According to LAK, a neutral germanium-on-rhodium antisite in strontium rhodium germanide (SrRhGe3) (#107) (25-atom host supercell) has an average DOS within approximately ±0.4 eV of the Fermi level of 0.323 states/eV per atom.
According to r²SCAN, Ti4MoRh11 (P4/mmm) (middle pair) has an average DOS within approximately ±0.4 eV of the Fermi level of 0.837 states/eV per atom and an E_int of the pair (< 0 for attraction) of 0.174 eV.
At the optB88-vdW level, a platinum-for-silver substitution (site 1 of 2) in AuAg2Sn intermetallic (#119) (1 out of 16) shows an average DOS within approximately ±0.4 eV of the Fermi level of 0.232 states/eV per atom.
At the GGA-PBEsol level, a neutral Ga-on-Al antisite (site 2 of 2) in Ir5GaAl4 (P4/mmm) (40-atom cell) shows an average DOS within approximately ±0.4 eV of the Fermi level of 0.391 states/eV per atom.